pristine Ru(0001), reaction CoCp2 → C10H9Co* + H* (by C-H scission; CoCp2 = bis(cyclopentadienyl)cobalt) at a full inhibitor layer of acetylacetone (enol) (bound by Hacac → C5H7O2* + ½ H2; 2.5 per nm²), surface cell area 1.57 nm² by r2SCAN+rVV10 (remark: an unconfirmed saddle; the inhibitors move aside, over an unknown barrier) -> reacting C-H distance at the transition state 1.48 Å, reacting H-Ru distance at the transition state 3.15 Å, reacting C-Ru distance at the transition state 2.07 Å
bare W(110), reaction Mo(PhEt)2 → C16H19Mo* + H* (by C-H scission; Mo(PhEt)2 = bis(ethylbenzene)molybdenum) at a full inhibitor layer of aniline (bound by aniline → C6H6N* + ½ H2; 2.7 per nm²), 1.48 nm² cell by r2SCAN+rVV10 -> reacting C-H distance at the transition state 1.40 Å, reacting H-W distance at the transition state 2.68 Å, reacting C-W distance at the transition state 2.49 Å
pristine Mo(110), reaction ZnEt2 → C4H9Zn* + H* (by C-H scission; ZnEt2 = diethylzinc) at a full inhibitor layer of butanethiol (bound by BuSH → C4H9S* + ½ H2; 5.9 per nm²), surface cell area 1.54 nm² by r2SCAN+rVV10 (remark: the inhibitors move aside, over an unknown barrier) -> reacting C-H distance at the transition state 1.49 Å, reacting H-Mo distance at the transition state 1.85 Å, reacting C-Mo distance at the transition state 2.16 Å
clean TiN (100) facet, reaction Ru(EtCp)2 → C14H17Ru* + H* (by C-H scission, on the surface's metal atoms; Ru(EtCp)2 = bis(ethylcyclopentadienyl)ruthenium) at a full inhibitor layer of diethyl disulfide (bound by Et2S2 → 2 C2H5S*; 2.8 per nm²), less one molecule per cell,, surface cell area 1.78 nm² by r2SCAN+rVV10 -> reacting C-H distance at the transition state 1.76 Å, reacting H-Ti distance at the transition state 1.99 Å, reacting C-Ti distance at the transition state 2.21 Å